* calcium manganese nitride (CaMnN) (space group P42/mmc): HSE06 band gap by HSE06 0.00 eV
* scandium titanium carbide (Sc5Ti3C2) (space group P-3m1): PBE largest atomic moment 0.18 μB, magnetisation 0.05 T, size of the spin polarisation at Fermi level 4 %, lead of parallel spins over the best other order 5 meV per magnetic atom
* HB3O5 (space group P21): GW (G0W0@r2SCAN) calculated band gap 11.40 eV
* MgMnAl2O6 (space group R3): r2SCAN net magnetic moment 0.30 μB per atom
* sodium lithium copper bromide (Na3Li4Cu2Br11) (space group P-1): r2SCAN formation energy -1.33 eV per atom
* Pt-Be compound PtBe (space group Pm-3m): r2SCAN volume 11.3 Å³ per atom
* CsCuS (space group Cmcm): r2SCAN+rVV10 volume 32.6 Å³ per atom
* potassium ruthenium oxide (KRuO3) (space group R-3c): r2SCAN formation energy -1.40 eV per atom
* cadmium arsenide (CdAs2) (space group I4122): r2SCAN with spin-orbit coupling Rashba coefficient of the conduction edge in r2SCAN 0.12 eV Å, share of the conduction edge's spins on one axis in r2SCAN 84 %, overall share of the conduction edge's spins on one axis in r2SCAN 84 %, valley splitting of the valence edge in r2SCAN 0.000 meV
* Fe(OH)F (space group Pnma), double counting: following, kelvin: 600: PBEsol+DMFT at 600 K magnetic ions' share of the states at the poorer edge of the gap by DMFT, taken as 0 if there is no gap or a wide band sets it 0.0 %
* 6R-CaSi2: r2SCAN density 2.44 g/cm³, energy above competing phases -18 meV/atom, cohesive energy 4.24 eV/atom, states at Fermi level 0.15 per eV per atom [measured: density = 2.5 g/cm³ (298 K)]
* Li2SO4 (space group I-42d): PBE net magnetic moment 0.00 μB per atom
* titanium manganese antimonide (TiMnSb2) (space group P-3m1): r2SCAN formation energy -0.41 eV per atom
* NdSn2Sb2 (space group P4/nmm): r2SCAN+rVV10 (remark: 4f moments left out) net magnetic moment 0.00 μB per atom
* chromium vanadium molybdenum oxide (CrVMoO6) (space group Pmn21): r2SCAN+U volume 10.3 Å³ per atom
* ZrICl (space group P21/m): r2SCAN+rVV10 formation energy -1.47 eV per atom
* Ag2NaPS4 (space group I-42m): HSE06 formation energy -0.53 eV per atom
* ZnS2O7 (space group C2/c): r2SCAN volume 12.7 Å³ per atom
* Cs2HfBr4F2 (space group I4/mmm): r2SCAN+rVV10 formation energy -2.50 eV per atom
* La2CBr2 (space group P-3m1): rev-vdW-DF2 net magnetic moment 0.00 μB per atom
* BaNiC2O6 (space group P-31c): r2SCAN volume 12.3 Å³ per atom
* lithium strontium indium phosphide (LiSrInP2) (space group I-4m2): HSE06 volume 21.8 Å³ per atom
* thallium bismuth telluride (TlBiTe2) (space group P-3m1): HSE06 calculated least direct gap 0.60 eV
* sodium calcium yttrium fluoride (NaCaYF6) (space group P312): r2SCAN formation energy -3.98 eV per atom
* NbTiSrKO6 (space group Pmn21): r2SCAN density 4.84 g/cm³, cohesive energy 6.19 eV/atom
* Ag4Ni3MnO8 (space group R-3m): r2SCAN formation energy -1.00 eV per atom
* VReO6 (space group P1): r2SCAN+rVV10 formation energy -2.01 eV per atom
* Na9Sm6NbO16 (space group P2/m): r2SCAN density 5.35 g/cm³, energy above competing phases 31 meV/atom
* tetragonal Fe2BaAs2 (space group I4/mmm): PBE calculated band gap 0.00 eV [measured: Fe2BaAs2 (phase not stated): band gap = 0 eV (a metal, no gap)]
* Ba2BiF (space group P21/c): r2SCAN net magnetic moment 0.00 μB per atom
* V2TiGeB4 (space group P-6m2): r2SCAN bulk modulus 232 GPa
* Li4H(NH2)3 (space group P1): HSE06 calculated band gap 5.50 eV